{"formula": "BaIr2PdGa4", "sg": "R-3m, no. 166", "xc": "DFT (PBEsol)", "lowest zone-centre optic mode frequency (negative when imaginary) [cm-1]": 69.86}
{"formula": "Fe5Al2", "sg": "R-3m, no. 166", "xc": "PET-OMat-S (machine-learned potential)", "lowest zone-centre optic mode frequency (negative when imaginary) [cm-1]": 160.6}